Computed values

tetragonal DyMn$_{2}$Si$_{2}$ in I4/mmm, No. 139 / r²SCAN / bare conduction-electron plasma energy E$_{p}$: 3.33 eV / smallest principal Drude plasma energy ħω_p: 3.18 eV / lowest plasmon excitation energy: 17.23 eV / α$_{s}$ (opaque sample): 48 % / luminous transmittance of a 10 nm thick film: 28 % / hyperbolic bandwidth: 0.00 eV
tetragonal Sr$_{2}$IrSn$_{8}$ in P4/mmm, No. 123 / r²SCAN / bare conduction-electron plasma energy E$_{p}$: 3.38 eV / smallest principal Drude plasma energy ħω_p: 2.63 eV / lowest plasmon excitation energy: 13.31 eV / negative of the ratio of the real to the imaginary part of the permittivity at 633 nm: 0.64 / α$_{s}$ (opaque sample): 29 % / luminous transmittance of a 10 nm thick film: 19 %
tetragonal Sc$_{5}$Zn$_{2}$Bi in I4/mcm, No. 140 / r²SCAN / bare conduction-electron plasma energy E$_{p}$: 1.78 eV / smallest principal Drude plasma energy ħω_p: 1.61 eV / lowest plasmon excitation energy: 14.00 eV / negative of the ratio of the real to the imaginary part of the permittivity at 633 nm: 0.21 / α$_{s}$ (opaque sample): 47 % / luminous transmittance of a 10 nm thick film: 40 %
monoclinic Pt$_{3}$CuSi$_{5}$ in C2/c, No. 15 / r²SCAN / bare conduction-electron plasma energy E$_{p}$: 4.68 eV / smallest principal Drude plasma energy ħω_p: 4.43 eV / lowest plasmon excitation energy: 20.18 eV / negative of the ratio of the real to the imaginary part of the permittivity at 633 nm: 0.32 / α$_{s}$ (opaque sample): 39 % / luminous transmittance of a 10 nm thick film: 42 %
Ba6S5F in C2/m / r²SCAN+rVV10 / bare conduction-electron plasma energy E$_{p}$: 2.43 eV / smallest principal Drude plasma energy ħω_p: 2.31 eV / lowest plasmon excitation energy: 1.22 eV / interband absorption onset energy: 3.37 eV / transparency bandwidth above the plasmon resonance: 2.15 eV / α$_{s}$ (opaque sample): 76 %
cubic Pr$_{6}$Mg$_{23}$C in Fm$\bar{3}$m, No. 225 / r²SCAN / bare conduction-electron plasma energy E$_{p}$: 1.86 eV / lowest plasmon excitation energy: 11.12 eV / negative of the ratio of the real to the imaginary part of the permittivity at 633 nm: 0.39 / α$_{s}$ (opaque sample): 32 % / luminous transmittance of a 10 nm thick film: 20 % / average interband ε₂ between 800 and 2500 nm: 59
tetragonal La$_{4}$CoRu$_{3}$Si$_{4}$ in P$\bar{4}$m2, No. 115 / r²SCAN / bare conduction-electron plasma energy E$_{p}$: 2.56 eV / smallest principal Drude plasma energy ħω_p: 2.42 eV / lowest plasmon excitation energy: 8.63 eV / α$_{s}$ (opaque sample): 51 % / luminous transmittance of a 10 nm thick film: 26 % / hyperbolic bandwidth: 0.00 eV
La2Rh4Ga3Ge in P-4m2 / r²SCAN / bare conduction-electron plasma energy E$_{p}$: 3.57 eV / smallest principal Drude plasma energy ħω_p: 2.33 eV / lowest plasmon excitation energy: 12.80 eV / negative of the ratio of the real to the imaginary part of the permittivity at 633 nm: 0.04 / α$_{s}$ (opaque sample): 41 % / luminous transmittance of a 10 nm thick film: 26 %
monoclinic Sc$_{2}$RhSi$_{3}$ in Cm, No. 8 / r²SCAN / bare conduction-electron plasma energy E$_{p}$: 3.52 eV / smallest principal Drude plasma energy ħω_p: 3.08 eV / lowest plasmon excitation energy: 17.88 eV / negative of the ratio of the real to the imaginary part of the permittivity at 633 nm: 0.05 / α$_{s}$ (opaque sample): 42 % / luminous transmittance of a 10 nm thick film: 23 %
cubic Hf$_{3}$ZrN in Pm$\bar{3}$m, No. 221 / r²SCAN / bare conduction-electron plasma energy E$_{p}$: 4.28 eV / lowest plasmon excitation energy: 12.39 eV / negative of the ratio of the real to the imaginary part of the permittivity at 633 nm: 0.08 / α$_{s}$ (opaque sample): 44 % / luminous transmittance of a 10 nm thick film: 28 % / average interband ε₂ between 800 and 2500 nm: 30
orthorhombic CaNi$_{2}$Si$_{3}$ in Cmcm, No. 63 / r²SCAN / bare conduction-electron plasma energy E$_{p}$: 2.36 eV / smallest principal Drude plasma energy ħω_p: 1.95 eV / lowest plasmon excitation energy: 17.12 eV / α$_{s}$ (opaque sample): 44 % / luminous transmittance of a 10 nm thick film: 24 % / hyperbolic bandwidth: 0.00 eV
BaNiRhP2 in I-4m2 / r²SCAN / bare conduction-electron plasma energy E$_{p}$: 4.56 eV / smallest principal Drude plasma energy ħω_p: 3.00 eV / lowest plasmon excitation energy: 13.29 eV / negative of the ratio of the real to the imaginary part of the permittivity at 633 nm: 0.04 / α$_{s}$ (opaque sample): 48 % / luminous transmittance of a 10 nm thick film: 51 %
PbTe3 in I4/mmm / r²SCAN+rVV10 / bare conduction-electron plasma energy E$_{p}$: 7.87 eV / smallest principal Drude plasma energy ħω_p: 7.53 eV / lowest plasmon excitation energy: 5.38 eV / negative of the ratio of the real to the imaginary part of the permittivity at 633 nm: 0.02 / α$_{s}$ (opaque sample): 22 % / luminous transmittance of a 10 nm thick film: 14 %
monoclinic Sr$_{4}$Mg$_{3}$Ga$_{2}$ in C2/m, No. 12 / r²SCAN / bare conduction-electron plasma energy E$_{p}$: 2.30 eV / smallest principal Drude plasma energy ħω_p: 2.00 eV / lowest plasmon excitation energy: 9.88 eV / negative of the ratio of the real to the imaginary part of the permittivity at 633 nm: 0.67 / α$_{s}$ (opaque sample): 36 % / luminous transmittance of a 10 nm thick film: 38 %
tetragonal HfZrCuIn in P4mm, No. 99 / r²SCAN / bare conduction-electron plasma energy E$_{p}$: 3.56 eV / smallest principal Drude plasma energy ħω_p: 3.27 eV / lowest plasmon excitation energy: 14.33 eV / negative of the ratio of the real to the imaginary part of the permittivity at 633 nm: 0.22 / α$_{s}$ (opaque sample): 42 % / luminous transmittance of a 10 nm thick film: 31 %
orthorhombic Mg$_{2}$Au$_{3}$Al in Cmmm, No. 65 / r²SCAN / bare conduction-electron plasma energy E$_{p}$: 7.94 eV / smallest principal Drude plasma energy ħω_p: 7.22 eV / lowest plasmon excitation energy: 14.98 eV / negative of the ratio of the real to the imaginary part of the permittivity at 633 nm: 1.3 / α$_{s}$ (opaque sample): 17 % / luminous transmittance of a 10 nm thick film: 18 %
cubic AuBiSb in P2$_{1}$3, No. 198 / r²SCAN+rVV10 / bare conduction-electron plasma energy E$_{p}$: 4.73 eV / lowest plasmon excitation energy: 11.43 eV / negative of the ratio of the real to the imaginary part of the permittivity at 633 nm: 0.34 / α$_{s}$ (opaque sample): 34 % / luminous transmittance of a 10 nm thick film: 14 % / average interband ε₂ between 800 and 2500 nm: 43
orthorhombic Sc$_{3}$Rh in Immm, No. 71 / r²SCAN / bare conduction-electron plasma energy E$_{p}$: 4.03 eV / smallest principal Drude plasma energy ħω_p: 3.61 eV / lowest plasmon excitation energy: 13.11 eV / negative of the ratio of the real to the imaginary part of the permittivity at 633 nm: 0.07 / α$_{s}$ (opaque sample): 45 % / luminous transmittance of a 10 nm thick film: 32 %
monoclinic La$_{6}$As$_{5}$Se in C2/m, No. 12 / r²SCAN+rVV10 / bare conduction-electron plasma energy E$_{p}$: 2.86 eV / lowest plasmon excitation energy: 0.87 eV / transparency bandwidth above the plasmon resonance: 0.46 eV / α$_{s}$ (opaque sample): 67 % / luminous transmittance of a 10 nm thick film: 47 % / hyperbolic bandwidth: 0.00 eV
Sc3RhCu in Cmcm / r²SCAN / bare conduction-electron plasma energy E$_{p}$: 3.71 eV / smallest principal Drude plasma energy ħω_p: 3.27 eV / lowest plasmon excitation energy: 12.70 eV / negative of the ratio of the real to the imaginary part of the permittivity at 633 nm: 0.39 / α$_{s}$ (opaque sample): 42 % / luminous transmittance of a 10 nm thick film: 46 %
hexagonal Mg$_{4}$Ir$_{2}$SnGe in P$\bar{6}$m2, No. 187 / r²SCAN / bare conduction-electron plasma energy E$_{p}$: 4.92 eV / smallest principal Drude plasma energy ħω_p: 1.90 eV / lowest plasmon excitation energy: 15.21 eV / α$_{s}$ (opaque sample): 49 % / luminous transmittance of a 10 nm thick film: 35 % / hyperbolic bandwidth: 0.16 eV
orthorhombic Mg$_{3}$Ag$_{4}$Ga in Immm, No. 71 / r²SCAN / bare conduction-electron plasma energy E$_{p}$: 7.37 eV / smallest principal Drude plasma energy ħω_p: 7.05 eV / lowest plasmon excitation energy: 9.33 eV / negative of the ratio of the real to the imaginary part of the permittivity at 633 nm: 1.2 / α$_{s}$ (opaque sample): 19 % / luminous transmittance of a 10 nm thick film: 23 %
tetragonal Y$_{2}$Ir$_{4}$AlGe$_{3}$ in P$\bar{4}$m2, No. 115 / r²SCAN / bare conduction-electron plasma energy E$_{p}$: 3.95 eV / smallest principal Drude plasma energy ħω_p: 2.95 eV / lowest plasmon excitation energy: 19.12 eV / α$_{s}$ (opaque sample): 45 % / luminous transmittance of a 10 nm thick film: 28 % / hyperbolic bandwidth: 0.00 eV
Mn3Co in Immm / r²SCAN / bare conduction-electron plasma energy E$_{p}$: 3.08 eV / smallest principal Drude plasma energy ħω_p: 2.70 eV / lowest plasmon excitation energy: 14.61 eV / α$_{s}$ (opaque sample): 46 % / luminous transmittance of a 10 nm thick film: 16 % / hyperbolic bandwidth: 0.00 eV
Hf2TiC2 in C2/m / r²SCAN / bare conduction-electron plasma energy E$_{p}$: 3.21 eV / smallest principal Drude plasma energy ħω_p: 2.34 eV / lowest plasmon excitation energy: 19.97 eV / α$_{s}$ (opaque sample): 51 % / luminous transmittance of a 10 nm thick film: 35 % / hyperbolic bandwidth: 0.00 eV
orthorhombic Ag$_{3}$AuIn$_{2}$ in Cmmm, No. 65 / r²SCAN / bare conduction-electron plasma energy E$_{p}$: 8.36 eV / smallest principal Drude plasma energy ħω_p: 8.06 eV / lowest plasmon excitation energy: 9.16 eV / negative of the ratio of the real to the imaginary part of the permittivity at 633 nm: 1.9 / α$_{s}$ (opaque sample): 17 % / luminous transmittance of a 10 nm thick film: 27 %
monoclinic Ca$_{2}$ZrTaN$_{4}$ in P2/m, No. 10 / r²SCAN / bare conduction-electron plasma energy E$_{p}$: 4.36 eV / smallest principal Drude plasma energy ħω_p: 4.05 eV / lowest plasmon excitation energy: 1.63 eV / transparency bandwidth above the plasmon resonance: 0.96 eV / α$_{s}$ (opaque sample): 58 % / luminous transmittance of a 10 nm thick film: 87 %
LaRh6Ga12 in R-3m / r²SCAN / bare conduction-electron plasma energy E$_{p}$: 3.08 eV / smallest principal Drude plasma energy ħω_p: 2.74 eV / lowest plasmon excitation energy: 15.41 eV / α$_{s}$ (opaque sample): 44 % / luminous transmittance of a 10 nm thick film: 25 % / hyperbolic bandwidth: 0.00 eV
tetragonal Nb$_{3}$Ru$_{4}$Zn in P4/mmm, No. 123 / r²SCAN / bare conduction-electron plasma energy E$_{p}$: 3.45 eV / lowest plasmon excitation energy: 13.67 eV / α$_{s}$ (opaque sample): 41 % / luminous transmittance of a 10 nm thick film: 11 % / hyperbolic bandwidth: 0.00 eV / average interband ε₂ between 800 and 2500 nm: 35
hexagonal Zr$_{4}$AuZnC$_{2}$ in P$\bar{6}$m2, No. 187 / r²SCAN / bare conduction-electron plasma energy E$_{p}$: 3.23 eV / smallest principal Drude plasma energy ħω_p: 2.02 eV / lowest plasmon excitation energy: 14.63 eV / α$_{s}$ (opaque sample): 46 % / luminous transmittance of a 10 nm thick film: 43 % / hyperbolic bandwidth: 0.00 eV
monoclinic Sr$_{3}$Pd$_{4}$Zn$_{2}$ in C2/m, No. 12 / r²SCAN / bare conduction-electron plasma energy E$_{p}$: 3.97 eV / smallest principal Drude plasma energy ħω_p: 3.16 eV / lowest plasmon excitation energy: 6.84 eV / negative of the ratio of the real to the imaginary part of the permittivity at 633 nm: 0.14 / α$_{s}$ (opaque sample): 44 % / luminous transmittance of a 10 nm thick film: 34 %
monoclinic La$_{2}$PdZn in P2$_{1}$/m, No. 11 / r²SCAN / bare conduction-electron plasma energy E$_{p}$: 2.90 eV / smallest principal Drude plasma energy ħω_p: 2.61 eV / lowest plasmon excitation energy: 11.60 eV / negative of the ratio of the real to the imaginary part of the permittivity at 633 nm: 0.57 / α$_{s}$ (opaque sample): 39 % / luminous transmittance of a 10 nm thick film: 39 %